alpha-quartz silica, point defect Li_i, charge +1, C2 symmetry, local vibrational mode: the only one, mostly of atoms other than the defect's Li, in a phonon gap by HSE06 at r2SCAN's lattice (remark: its lab check passed, but had no case like this) -> harmonic wavenumber 999 cm-1